Q: What does r2SCAN meta-GGA give for IrLaZr (P4/nmm)?
A: The shear elastic modulus is 20 GPa and the E is 57 GPa.

Q: What does r2SCAN meta-GGA give for Ho3LaS6 (P21/m)?
A: The shear elastic modulus is 37 GPa and the E is 96 GPa.

Q: What does r2SCAN meta-GGA give for LaOPZn (P4/nmm)?
A: The shear elastic modulus is 45 GPa and the E is 113 GPa.

Task: estimate the r2SCAN meta-GGA result for CrF3 (R-3c).
Answer: shear elastic modulus 47 GPa and E 102 GPa

Q: What does r²SCAN+rVV10 give for rock-salt LaSb (Fm-3m)?
A: The shear elastic modulus is 34 GPa and the E is 84 GPa.

Q: What does r2SCAN meta-GGA give for Fe4Pt (I4/m)?
A: The shear elastic modulus is 85 GPa and the E is 224 GPa.

Q: What does r2SCAN meta-GGA give for Zr2Se (P63/mmc)?
A: The shear elastic modulus is 56 GPa and the E is 144 GPa.

Task: estimate the r2SCAN meta-GGA result for C4NTi5 (R-3m).
Answer: shear elastic modulus 206 GPa and E 492 GPa

As measured, O3PbTi (P4mm) has a Young's modulus of 81 GPa (298 K).
Task: estimate the r²SCAN+rVV10 result for tetragonal O3PbTi.
Answer: shear elastic modulus 53 GPa and E 133 GPa

Q: What does r2SCAN meta-GGA give for full-Heusler Fe2MnSi?
A: The shear elastic modulus is 138 GPa and the E is 344 GPa.

Q: What does r2SCAN meta-GGA give for HfIr3Zr2 (Immm)?
A: The shear elastic modulus is 79 GPa and the E is 210 GPa.

Q: What does r2SCAN meta-GGA give for Al3Co7 (P4/mmm)?
A: The shear elastic modulus is 121 GPa and the E is 299 GPa.

Q: What does r2SCAN meta-GGA give for CeNa2O3 (C2/c)?
A: The shear elastic modulus is 37 GPa and the E is 94 GPa.

Task: estimate the DFT (PBEsol) result for Sr2CaTeO6 (P21/c).
Answer: shear elastic modulus 62 GPa and E 157 GPa

Task: estimate the r2SCAN meta-GGA result for GeINaO6 (P312).
Answer: shear elastic modulus 40 GPa and E 102 GPa

Task: estimate the r2SCAN meta-GGA result for Al4Mo2Zr (I4/mmm).
Answer: shear elastic modulus 90 GPa and E 226 GPa

Q: What does r2SCAN meta-GGA give for Cu7Ga (Fm-3m)?
A: The shear elastic modulus is 52 GPa and the E is 141 GPa.

Q: What does r²SCAN+U give for Li4O5U (I4/m)?
A: The shear elastic modulus is 55 GPa and the E is 137 GPa.

Task: estimate the r2SCAN meta-GGA result for Ag2MgSr (P63/mmc).
Answer: shear elastic modulus 17 GPa and E 45 GPa

Q: What does r2SCAN meta-GGA give for BaF11Y3 (P-1)?
A: The shear elastic modulus is 38 GPa and the E is 98 GPa.

Task: estimate the r2SCAN meta-GGA result for MnTi2S6 (C2/m).
Answer: shear elastic modulus 17 GPa and E 41 GPa

Task: estimate the r2SCAN meta-GGA result for NZr3 (P6322).
Answer: shear elastic modulus 66 GPa and E 171 GPa

Q: What does r²SCAN+rVV10 give for Na2NpSe3 (C2/m)?
A: The shear elastic modulus is 22 GPa and the E is 55 GPa.

Task: estimate the r²SCAN+rVV10 result for Al2CS (Pna21).
Answer: shear elastic modulus 73 GPa and E 183 GPa